First-principles data

[DFT-r2SCAN] Ti2ZnAl3 [P63/mmc], neutral Al-on-Zn antisite, 36-atom cell, from the pure elements: defect formation energy = -0.07 eV
[SevenNet-0 (machine-learned potential)] ordered Cd0.125Zn0.875S [Pm, #6], In_Zn (site 4 of 7), sublattice concentration 1/14: substitution energy = 0.79 eV
[DFT-HSE06] Cd2 I1 P3(010) [C2/c, #15], 9.3 Å thick film: mean distance to the nearest neighbour = 2.428 Å, distance between the film's outermost nuclei = 8.704 Å, shortest distance between two atoms = 2.163 Å
[DFT-r2SCAN] Au1 Pd1 Pt1 Ti1 [I-4m2, #119]: lattice constant a = 3.976 Å, lattice constant c = 7.838 Å, density = 14.64 g/cm³, mean distance to the nearest neighbour = 2.792 Å, shortest distance between two atoms = 2.792 Å
[DFT (LDA)] PdCu6 [R-3m], neutral Pd vacancy, 28-atom cell, Cu-rich (remark: doubtful: it includes the strain energy of another functional's geometry): defect formation energy = 1.66 eV
[r²SCAN+D3(BJ)-ATM] Al4 Ca2 Cu1 Pd1 [Amm2, #38], V_Ca^{0} (next to 10 Al and 3 Pd), 32-atom supercell: density of states within about 0.4 eV of the Fermi level = 0.377 states/eV per atom
[DFT-r2SCAN] Au2 Ga2 La1 Zn1 [P-3m1, #164]: energy of formation = -0.57 eV per atom
[DFT-PBEsol] Ga1 In3 P2 Sb2 [P3m1, #156]: calculated gap between filled and empty levels = 0.000 eV
[DFT-HSE06] D019 MoIr3, Mn_Mo, sublattice concentration 1/6 (remark: doubtful: it includes the strain energy of another functional's geometry): substitution energy = -0.02 eV
[r²SCAN+D3(BJ)] cinnabar-type HgSe [P3221], Cl substituting for Se, 1 in 12: substitution energy = 0.06 eV
[DFT-r2SCAN] Sr2SnO4 [P42/ncm], Br substituting for O (site 3 of 3), 1 in 16: lattice constant a = 5.874 Å, lattice constant c = 12.95 Å, mean distance from the doped site to its nearest neighbour = 2.738 Å, change in volume per atom = 7.222 %
[DFT-r2SCAN] Cd2 S1 Se5 Zn4 [Cm, #8], Hg_Zn (site 4 of 4), sublattice concentration 1/12: lattice constant a = 13.59 Å, lattice constant b = 4.093 Å, lattice constant c = 11.67 Å, mean distance from the doped site to its 4 nearest neighbours = 2.643 Å, change in volume per atom = 1.478 %
[DFT-PBEsol] Pb3Sn2S3Se2 [Cm]: volume = 25.9 Å³ per atom
[optB88-vdW] Zr3Mo3N4 [R32], neutral N vacancy (site 2 of 2), 40-atom cell: density of states within about 0.4 eV of the Fermi level = 0.520 states/eV per atom
[DFT-r2SCAN] C5 Nb1 Ta3 Ti1 [Cm, #8], V_C^{0} (next to 1 Nb and 5 Ta), 30-atom supercell: density of states within about 0.4 eV of the Fermi level = 0.295 states/eV per atom
[DFT-r2SCAN] O4 Sr2 Ta1 [I4/mmm, #139]: density of states within about 0.2 eV of the Fermi level = 0.361 states/eV per atom